Computed values

rev-vdW-DF2//r2SCAN+rVV10 predicts that the reaction HCl(g) → HCl(surface, split or whole) on Ge(111)-H surface (one H on each top Ge atom) at an adsorbed HCl coverage of 2.4 per nm² (1.25 nm² cell) (remark: r2SCAN+rVV10 missed its lab check on metals; a rebuilt layer, which a real surface needn't reach) has a mean reaction energy (from zero up to this coverage) of -0.22 eV and a mean reaction energy (from 1.6 per nm² up to this coverage) of -0.38 eV.
RPBE//r2SCAN+rVV10 predicts that the reaction 1/2 S2(g) → S(surface) on S adsorbed on clean Ir(100), coverage 10.2 nm⁻² (1.18 nm² cell) (remark: r2SCAN+rVV10 missed its lab check) has a mean reaction energy (from zero up to this coverage) of -1.85 eV and a mean reaction energy (from 6.8 per nm² up to this coverage) of 0.02 eV.
r2SCAN+rVV10 gives the reaction H(surface) + 1/2 Cl2(g) → Cl(surface) + 1/2 H2(g) on diamond(111), with one H on each top C atom, after replacing 9.1 H per nm² by Cl (0.88 nm² cell) (remark: this method missed its lab check on metals) a mean reaction energy (from zero up to this coverage) of 0.31 eV.
RPBE//r2SCAN+rVV10 predicts that the reaction 1/2 S2(g) → S(surface) on initially bare Al(100), after adsorbing 6.3 S per nm² (1.27 nm² cell) (remark: r2SCAN+rVV10 missed its lab check; a rebuilt layer, which a real surface needn't reach) has a mean reaction energy (from zero up to this coverage) of -2.17 eV and a mean reaction energy (from 3.1 per nm² up to this coverage) of -2.14 eV.
RPBE//r2SCAN+rVV10 predicts that the reaction HF(g) → HF(surface, split or whole) on rearranged form of bare monoclinic ZrO2(001), after adsorbing 0.9 HF per nm² (1.07 nm² cell) (remark: not checked against measurements) has a mean reaction energy (from zero up to this coverage) of -2.01 eV.
rev-vdW-DF2//r2SCAN+rVV10 gives the reaction Br(g) → Br(surface) on initially clean GaAs(110) after adsorption of 5.9 Br atoms per nm² (1.35 nm² cell) (remark: r2SCAN+rVV10 missed its lab check on metals; a rebuilt layer, which a real surface needn't reach) a mean reaction energy (from zero up to this coverage) of -2.80 eV.
r2SCAN+rVV10 predicts that the reaction Br(g) → Br(surface) on initially bare Si(111), with adatoms and rest atoms (2×2), after adsorbing 2.6 Br per nm² (1.53 nm² cell) (remark: this method missed its lab check on metals) has a mean reaction energy (from zero up to this coverage) of -3.62 eV.
r2SCAN+rVV10 predicts that the reaction HF(g) → F(surface) + 1/2 H2(g) on initially bare Rh(111), after adsorbing 12.1 F per nm² (0.75 nm² cell) (remark: this method missed its lab check; a rebuilt layer, which a real surface needn't reach; r2SCAN+rVV10's magnetism here may be an artefact) has a mean reaction energy (from zero up to this coverage) of 0.22 eV.
rev-vdW-DF2//r2SCAN+rVV10 predicts that the reaction NH2(surface) + 1/2 F2(g) → F(surface) + 1/2 N2(g) + H2(g) on β-Si3N4(10-10) with 4.5 NH2 and 4.5 NH per nm², after replacing 4.5 NH2 per nm² by F (1.32 nm² cell) (remark: not checked against measurements) has a mean reaction energy (from zero up to this coverage) of -2.82 eV.
r2SCAN+rVV10 predicts that the reaction Cl(g) → Cl(surface) on Cl adsorbed on clean Ru(10-10), coverage 17.4 nm⁻² (0.92 nm² cell) (remark: this method missed its lab check; a rebuilt layer, which a real surface needn't reach; its electronic state is in doubt; r2SCAN+rVV10's magnetism here may be an artefact) has a mean reaction energy (from zero up to this coverage) of -2.90 eV.
r2SCAN+rVV10 predicts that the reaction 1/2 F2(g) → F(surface) on initially bare 4H-SiC(11-20) slab + 1.9 F nm⁻² (1.07 nm² cell) (remark: this method missed its lab check on metals) has a mean reaction energy (from zero up to this coverage) of -4.78 eV.
rev-vdW-DF2//r2SCAN+rVV10 gives the reaction OH(surface) + 1/2 Cl2(g) → Cl(surface) + 1/2 O2(g) + 1/2 H2(g) on tetragonal SrTiO3(001) in a reconstructed, hydroxylated SrO-terminated form with OH shared between two Sr and lattice OH, after Cl substitution of 5.0 OH nm⁻² (1.21 nm² cell) (remark: not checked against measurements; a rebuilt layer, which a real surface needn't reach) a mean reaction energy (from zero up to this coverage) of 0.83 eV.
RPBE//r2SCAN+rVV10 predicts that the reaction O(surface) + H2S(g) → S(surface) + H2O(g) on initially bare rutile SnO2(110), after replacing 1.6 O per nm² by S (1.29 nm² cell) (remark: not checked against measurements; sensitive to the slab's thickness) has a mean reaction energy (from zero up to this coverage) of -0.51 eV and a mean reaction energy (from 0.8 per nm² up to this coverage) of -0.48 eV.
(RPA+rSE)@PBEsol//r2SCAN+rVV10 gives the reaction 1/2 H2(g) → H(surface) on initially clean GaN(10-10) after adsorption of 18.3 H atoms per nm² (0.99 nm² cell) (remark: not checked against measurements; a rebuilt layer, which a real surface needn't reach) a mean reaction energy (from zero up to this coverage) of -0.46 eV.
r2SCAN+rVV10 gives the reaction 1/2 Cl2(g) → Cl(surface) on initially clean ZrN(100) after adsorption of 4.8 Cl atoms per nm² (0.84 nm² cell) (remark: not checked against measurements) a mean reaction energy (from zero up to this coverage) of -3.30 eV and a mean reaction energy (from 2.4 per nm² up to this coverage) of -3.16 eV.
RPBE//r2SCAN+rVV10 gives the reaction O(surface) + H2S(g) → S(surface) + H2O(g) on initially bare bixbyite Y2O3(111) after replacing 3.1 O per nm² with S (1.94 nm² cell) (remark: not checked against measurements) a mean reaction energy (from zero up to this coverage) of 0.08 eV and a mean reaction energy (from 1.5 per nm² up to this coverage) of 0.23 eV.
r2SCAN+rVV10 predicts that the reaction 1/2 O2(g) → O(surface) on C54-type TiSi2(001), clean and reconstructed, after O adsorption at 3.8 nm⁻² (1.57 nm² cell) (remark: not checked against measurements; a rebuilt layer, which a real surface needn't reach) has a mean reaction energy (from zero up to this coverage) of -4.25 eV and a mean reaction energy (from 0.6 per nm² up to this coverage) of -4.18 eV.
rev-vdW-DF2//r2SCAN+rVV10 predicts that the reaction O(surface) + H2S(g) → S(surface) + H2O(g) on initially bare α-Al2O3(1-102), after replacing 12.3 O per nm² by S (1.22 nm² cell) (remark: not checked against measurements; a rebuilt layer, which a real surface needn't reach) has a mean reaction energy (from zero up to this coverage) of 0.74 eV and a mean reaction energy (from 8.2 per nm² up to this coverage) of 0.84 eV.
HSE06//r2SCAN+rVV10 predicts that the reaction O(surface) + Cl2(g) → 2 Cl(surface) + 1/2 O2(g) on α-quartz SiO2(0001) after exchange of 7.0 O/nm² for Cl at a Cl:O ratio of 2:1, starting from the bare siloxane termination (1.44 nm² cell) (remark: not checked against measurements; a rebuilt layer, which a real surface needn't reach) has a mean reaction energy (from zero up to this coverage) of 0.81 eV.
HSE06//r2SCAN+rVV10 gives the reaction O(surface) + 2 HF(g) → 2 F(surface) + H2O(g) on fluorinated TiO2(anatase)(101), 5.2 terminal / 5.2 bridging F per nm², with 3.4 O per nm² replaced by 2 F each (1.16 nm² cell) (remark: not checked against measurements; a rebuilt layer, which a real surface needn't reach) a mean reaction energy (from zero up to this coverage) of -0.72 eV and a mean reaction energy (from 2.6 per nm² up to this coverage) of -0.97 eV.
RPBE//r2SCAN+rVV10 predicts that the reaction Cl(g) → Cl(surface) on Cl adsorbed on clean Pd(100), coverage 0.8 nm⁻² (1.21 nm² cell) (remark: r2SCAN+rVV10 missed its lab check; its electronic state is in doubt; r2SCAN+rVV10's magnetism here may be an artefact) has a mean reaction energy (from zero up to this coverage) of -2.84 eV.
RPBE//r2SCAN+rVV10 gives the reaction O(surface) + Cl2(g) → 2 Cl(surface) + 1/2 O2(g) on hexagonal La2O3(0001), clean at the outset, after O→Cl exchange of 0.8 O per nm² with 2 Cl per O removed (1.20 nm² cell) (remark: not checked against measurements) a mean reaction energy (from zero up to this coverage) of -1.21 eV.
rev-vdW-DF2//r2SCAN+rVV10 gives the reaction I(g) → I(surface) on initially clean InP(110) after adsorption of 10.9 I atoms per nm² (1.47 nm² cell) (remark: r2SCAN+rVV10 missed its lab check on metals; a rebuilt layer, which a real surface needn't reach) a mean reaction energy (from zero up to this coverage) of -2.07 eV.